Computed values

revTPSS run on CsNiO9P3 (space group #146) finished: max. atomic spin moment ms = 1.700 Bohr magnetons
GGA-PBE run on MnTe2Zn (space group #160) (remark: not the ground state) finished: max. atomic spin moment ms = 4.220 Bohr magnetons